Simulation summary

cobalt(II) antimonate (No. 162) was studied in WC (remark: not the ground state), where its theoretical highest occupied to lowest unoccupied eigenvalue gap equals 0.000 eV.
A (10-10) slab of CuIn (t ≈ 11 Å, outermost In atoms replaced with Au) was studied in optB86b-vdW, where its theoretical bandgap equals 0.0 eV.
The (001) surface plane of FeCoNi3 (No. 63) (5.2-Å-thick slab) was studied in r2SCAN, where its E_surf equals 2.6 J m⁻².
The (100) surface plane of ScNiCu (No. 63) (7.9-Å-thick slab) was studied in LDA, where its electronic density of states near the Fermi level (within about 0.2 eV) equals 0.694 states/eV per atom.
Within PBEsol, TaNb5Mo6 (No. 71) is found to have a bulk modulus K of 236 GPa.
Within PBEsol, CoNi4Cu3 (No. 156) is found to have an electronic density of states near the Fermi level (within about 0.2 eV) of 1.197 states/eV per atom, a spin polarization P close to the Fermi level of -68.60 % and a largest on-site spin moment of 1.661 Bohr magnetons.
Within PBEsol, Zr8SeS3 (No. 44) is found to have an E_f of -1.1 eV per atom.
Within r2SCAN, the (11-20) surface plane of MgCd2ZnS4 (No. 160) (10.0-Å-thick slab) is found to have an IP of 6.3 eV.
Within PET-OMat-S (machine-learned potential), a neutral Zr vacancy (site 1 of 2) in Zr3WN6 (Cmc21) (40-atom cell, from the pure elements) is found to have a defect formation energy of 11.8 eV.
Within HSE06, a neutral Zn-on-Ni antisite (4-fold site) in Y2Ni3ZnGa4 (No. 115) (calculated in a cell of 30 atoms) is found to have an electronic density of states near the Fermi level (within about 0.4 eV) of 0.440 states/eV per atom.
The (100) surface of HfRhSi (Pnma) (12.9 Å film) was studied in PBEsol, where its E_vac − E_F equals 3.2 eV.
I substituting for Te (site 3 of 6) in CdZn3STe3 (No. 6) (1 out of 12) was studied in PBEsol, where its ΔE_sub equals 0.8 eV.
Within r2SCAN, MgIrAgIn (F-43m) is found to have an electronic density of states near the Fermi level (within about 0.2 eV) of 0.378 states/eV per atom and a mean Fermi velocity ⟨v_F⟩ of 8.370 10⁵ m/s.
A neutral O interstitial in Ca3Ag4Al7 (P-1) (28-atom cell) was studied in r2SCAN, where its maximum atomic displacement in the host lattice equals 0.322 Å.
The (110) surface plane of MgCdSSe (No. 123) (16.3-Å-thick slab) was studied in HISS, where its theoretical bandgap equals 1.2 eV.
Se substituting for P in a sheet of germanium monophosphide (1 out of 24) was studied in PBEsol, where its theoretical widest band gap in the vicinity of the Fermi level equals 1.203 eV and its theoretical highest occupied to lowest unoccupied eigenvalue gap equals 0.000 eV.